Simulation summary

trigonal ZnMgSrN2 (space group P3m1, No. 156) by HSEsol -> formation energy -0.6 eV/atom
rhombohedral Ge2SeI2 (space group R-3m, No. 166) by r2SCAN+rVV10 -> total magnetic moment per atom 0.0 μ_B/atom